Computed values

potassium gallium oxide KGaO2 in P6_3/mmc, same cell size and shape as KScO2
functional: HSE06+BSE
refractive index n at 589 nm with electron-hole interaction: 2.075

NaCaSeCl in R3m
functional: HSE06+BSE
refractive index n at 589 nm with electron-hole interaction: 2.176